Calculated properties

the Boltzmann equation for a metal (r2SCAN, scaled by Ziman's formula, with PBEsol's spin-orbit correction) predicts that CsIrP [P4/nmm] has a phonon-limited resistivity at 77 K from the Ziman formula (r2SCAN, including any spin-orbit correction) of 4.31 uOhm cm.